{"formula": "cubic platinum (Pt)", "sg": "Fm-3m", "case": "oxygen interstitial migration", "xc": "PBEsol on rescaled r2SCAN geometries", "remark": "the same calculation in r2SCAN missed its lab check on diffusivities; run without spin, though r2SCAN would give the crystal moments", "migration barrier for diffusion in three dimensions (without zero-point energy) [eV]": 1.58, "migration barrier for diffusion in three dimensions (with zero-point energy from r2SCAN) [eV]": 1.55}
{"formula": "the gas-phase dissociative ionization e⁻ + GaH(NEtMe) → GaH⁺ + NEtMe + 2 e⁻", "xc": "ωB97M-V//ωB97X-D3(BJ)", "remark": "not checked against measurements", "thermochemical threshold energy at 0 K [eV]": 9.96}
{"formula": "organosilicate glass (SiCOH) with one methyl group to each Si (modelled as Si22C22O33H66)", "case": "one HF molecule, at one cell's lowest site, centred 2 Å from the nearest atom of the undisturbed glass, closest contact H to O 1.60 Å, at rest", "xc": "r2SCAN+rVV10", "remark": "the glass is a bond-switching model", "harmonic wavenumber of the guest with the glass held still (highest mode) [cm-1]": 3300, "harmonic wavenumber of the guest with the glass held still (2nd highest mode) [cm-1]": 870, "harmonic wavenumber of the guest with the glass held still (3rd highest mode) [cm-1]": 750, "harmonic wavenumber of the guest with the glass held still (4th highest mode) [cm-1]": 220, "harmonic wavenumber of the guest with the glass held still (5th highest mode) [cm-1]": 120, "harmonic wavenumber of the guest with the glass held still (6th highest mode) [cm-1]": 80}
{"formula": "*CoH(PF₃)₄ → *CoH(PF₃)₃ + *PF₃ on the Si-terminated (111) facet of CoSi₂", "xc": "RPBE//rev-vdW-DF2", "remark": "the reactant is unbound in this method, so this means little", "activation barrier from the adsorbed reactant [eV]": 1.81}
{"formula": "bilayer of a-Al₂O₃ on top of a-SiO₂", "case": "Si atom (bonded to 3 O at 1.64 to 1.72 Å and 1 Al at 2.40 Å; 3.1 Å from the defect's centre; 0.4 Å into the amorphous Al2O3 from the interface) at an O vacancy with added F (charge -1; 1.1 Å into the amorphous Al2O3 from the interface) in a stack", "xc": "HSE06 ΔSCF", "remark": "atoms' shifts narrowly missed their lab check; one small model of the interface; atoms move off their sites; the frozen core made Si's shifts 12% too large in test molecules; includes this model's interface dipole", "core-level Si 2p binding-energy shift (relative to the mean line inside the amorphous SiO2 without the defect) [eV]": -2.67}
{"formula": "the aqueous oxidation of the Si-Ge bond of SiF3-GeH3 (a cluster model of SiGe) by peracetic acid", "case": "3 further explicit waters, etchant at 1 mol/L, multistep oxidation", "xc": "r2SCAN-D4/SMD//B3LYP-D4", "remark": "this method missed its lab check", "Gibbs energy of the reactant complex relative to the separated reactants (25 °C) [kJ/mol]": 26.0, "Gibbs energy of the first transition state relative to the separated reactants (Si-O forms and H transfer, 25 °C) [kJ/mol]": 26.6, "Gibbs energy of the intermediate relative to the separated reactants (adduct, 25 °C) [kJ/mol]": 11.6, "Gibbs energy of the second transition state relative to the separated reactants (Ge-O forms, Si-Ge breaks, O-O breaks and H transfer, 25 °C) [kJ/mol]": 3.1, "Gibbs energy of the product complex relative to the separated reactants (25 °C) [kJ/mol]": -447.9}
{"formula": "gas-phase dissociation SiH2Me2 → SiHMe2 + H", "xc": "PBE0-D3(BJ)//ωB97X-D3(BJ)", "remark": "not checked against measurements", "bond dissociation energy at 0 K [eV]": 3.77}
{"formula": "amorphous indium gallium zinc oxide with an atomic ratio of In:Ga:Zn = 1:1:2", "case": "O atom (bonded to 1 In and 3 Zn at 1.94 to 2.25 Å), no defects, quench #1", "xc": "r2SCAN with semicore states", "remark": "such values missed their lab check; a learned potential made the glass", "quadrupole coupling C_Q of ¹⁷O [MHz]": 0.92}
{"formula": "NH adsorbed on Mo(321)", "xc": "optB88-vdW//rev-vdW-DF2", "remark": "the same calculation in rev-vdW-DF2 missed its lab check", "formation energy (against NH3(g) and H2(g)) [eV]": -1.37}
{"formula": "gas-phase dissociation PhNMe2 → Ph + NMe2", "case": "parent molecule: N,N-dimethylaniline", "xc": "B2GP-PLYP-D3(BJ)//ωB97X-D3(BJ)", "remark": "not checked against measurements", "bond dissociation energy at 0 K [eV]": 3.99}
{"formula": "displacement of one H₂O from aqueous [ZrF(H₂O)₇]³⁺ by F⁻ to form [ZrF₂(H₂O)₆]²⁺", "xc": "LC-ωPBE-D3(BJ)/SMD//B3LYP-D4 with no outer waters", "remark": "the same calculation in ωB97M-V/SMD missed its lab check; the method's mean absolute error on like measurements is 8.8 log units", "log10 of the binding constant at 25 °C": 26.3}
{"formula": "uncovered (111) face of rhodium", "case": "surface Rh atom (bonded to H and 9 Rh; level with the adsorbate-free surface's top heavy atom; one of 2 alike) beside reacted HCOOH (split into CHO2 (on Rh) and H (on Rh)), surface concentration Γ = 1.01 nm⁻²", "xc": "r2SCAN ΔSCF on r2SCAN+rVV10 geometries", "remark": "other products may be lower", "core-level Rh 3d5/2 binding energy (from the Fermi level, calibrated to one measured line) [eV]": 306.73, "core-level Rh 3d5/2 binding-energy shift (relative to the substrate's own line) [eV]": -0.49, "initial-state part of the Rh 3d5/2 shift (relative to the substrate's own line) [eV]": -0.55, "final-state (screening) part of the Rh 3d5/2 shift (relative to the substrate's own line) [eV]": 0.06}
{"formula": "tetragonal copper dialuminide (CuAl₂)", "sg": "I4/mcm", "case": "free-standing 0.99 nm thick (110) film, 9 atomic layers, symmetric Al termination, as-cut d12 = 1.35 Å to the subsurface Al layer, T = 300 K, I ∥ [001]", "xc": "DFT (r2SCAN)", "remark": "not checked against measurements", "ballistic conductance per width [G₀/nm]": 11.6, "ballistic conductance per cross-sectional area [×10¹⁵ S/m²]": 0.912, "ratio to the bulk's ballistic conductance per area": 0.818, "ratio to the bulk's conductivity (at the same constant relaxation time)": 0.615}
{"formula": "monoclinic HfO2", "sg": "P21/c", "case": "interstitial Ir, net spin 1 μB at charge +2 and 0 μB at charge +1", "xc": "DFT (r2SCAN)", "remark": "such energies were too low in their lab check", "vertical emission energy if radiative (electron capture at charge +2) [eV]": 2.02, "vertical photoionization energy (electron release from charge +1) [eV]": 3.83}
{"formula": "gas-phase dissociative ionization e⁻ + LaMeCl2 → LaMeCl + Cl⁺ + 2 e⁻", "xc": "r2SCAN-D4//ωB97X-D3(BJ)", "remark": "not checked against measurements", "thermochemical threshold energy at 0 K [eV]": 18.28}
{"formula": "YPd2Si2", "sg": "I4/mmm", "case": "(001) top surface, current along [100], single crystal with fully diffuse surfaces", "xc": "r2SCAN + a Boltzmann size-effect model", "remark": "not checked against measurements; its bulk resistivity comes from a calculation that missed its lab check", "square-wire resistivity at 295 K (5 nm wide) [μΩ cm]": 55.6, "square-wire resistivity at 295 K (10 nm wide) [μΩ cm]": 37.8, "square-wire resistivity at 295 K (20 nm wide) [μΩ cm]": 28.8}
{"formula": "native copper oxide modeled as Cu₂O(100) with 5.6 bridging OH nm⁻²", "case": "reaction O-H* + Ru(tmm)(CO)3 → O-Ru(CO)3(tmm·H)* (Ru(tmm)(CO)3 = tricarbonyl(trimethylenemethane)ruthenium) at a full inhibitor layer of acetylacetone (enol) (bound by Hacac + OH* → C5H7O2* + H2O; 2.8 per nm²), 1.43 nm² supercell", "xc": "rev-vdW-DF2//r2SCAN+rVV10", "remark": "not checked against measurements", "reaction energy (from the separated reactants to the adsorbed products) [eV]": 2.19}
{"formula": "hexagonal HfRuP", "sg": "P-62m", "case": "geometry optimized at the r²SCAN level", "xc": "DFT-PBEsol", "ballistic conductance per area (across the (0001) plane) [×10¹⁵ S/m²]": 0.739, "ballistic conductance per area (across the (10-10) plane) [×10¹⁵ S/m²]": 0.281, "ballistic conductance per area (across the (11-20) plane) [×10¹⁵ S/m²]": 0.281, "ballistic conductance per area (across the (10-11) plane) [×10¹⁵ S/m²]": 0.641}
{"formula": "zinc-blende gallium arsenide", "case": "Sb_As, neutral charge state, defect density 1×10²⁰ cm⁻³", "xc": "HSE06 (partly with r2SCAN force constants) + T-matrix and Boltzmann transport", "remark": "the same calculation in r2SCAN missed its lab check", "mean phonon-defect scattering rate from the mass change alone (0.5 THz) [ns⁻¹]": 0.0048, "mean phonon-defect scattering rate from the mass change alone (1 THz) [ns⁻¹]": 0.098, "mean phonon-defect scattering rate from the mass change alone (1.5 THz) [ns⁻¹]": 0.86, "mean phonon-defect scattering rate from the mass change alone (2 THz) [ns⁻¹]": 7.4, "mean phonon-defect scattering rate from the mass change alone (3 THz) [ns⁻¹]": 5.5, "mean phonon-defect scattering rate from the mass change alone (4 THz) [ns⁻¹]": 2.5}
{"formula": "amorphous SiO₂ with 4.1 OH per 100 Å² of surface", "case": "reaction C4H12NOSi* + H* → C4H13NOSi at a full inhibitor layer of bis(dimethylamino)dimethylsilane (bound by SiMe2(NMe2)2 + H* → SiC4H12N* + C2H7N; 2.1 per nm²), 1.45 nm² supercell", "xc": "transition-state theory on rev-vdW-DF2//r2SCAN+rVV10", "remark": "r2SCAN+rVV10 missed its lab check on layers' densities and losses; a lower path may exist; one patch of a glass that a learned potential made; the products lie above the transition state; the slab has a lower form", "Arrhenius activation energy of the forward reaction (250 °C) [eV]": 1.48, "log10 of the rate constant of the forward reaction in s⁻¹ (250 °C)": -1.5}
{"formula": "the gas-phase reaction Fe(C6H6)(C4H6) → Fe(C4H6) + C6H6", "case": "C4H6: butadiene", "xc": "CCSD(T)//PBE0-D3(BJ)", "remark": "not checked against measurements; a large T1 diagnostic; the program warned about an electronic state", "bond dissociation enthalpy at 298 K [kJ/mol]": 281.3}
{"formula": "MgCu2-type HfMo₂", "case": "geometry optimized at the r²SCAN level", "xc": "LAK", "mean Fermi velocity [×10⁵ m/s]": 6.67}
{"formula": "gaseous AsMe2Ph", "case": "name: dimethyl(phenyl)arsine", "xc": "binary-encounter-Bethe (BEB) theory on Hartree-Fock orbitals with an ωB97M-V threshold", "remark": "not checked against measurements", "total electron-impact ionization cross section at 70 eV [Å²]": 22.9, "total electron-impact ionization cross section at 100 eV [Å²]": 21.9, "total electron-impact ionization cross section at 200 eV [Å²]": 17.0, "total electron-impact ionization cross section at 500 eV [Å²]": 9.81, "total electron-impact ionization cross section at 1000 eV [Å²]": 5.91}
{"formula": "(11-20)-oriented α-AlF₃", "case": "reaction Al(hfac)2* + F* → Al vacancy + AlF(hfac)2(g) at a top Al atom (originally bonded to 5 F), 1.39 nm² surface cell", "xc": "rev-vdW-DF2//r2SCAN+rVV10", "remark": "not checked against measurements; a state may be metastable", "desorption energy of the etch product [eV]": 4.00}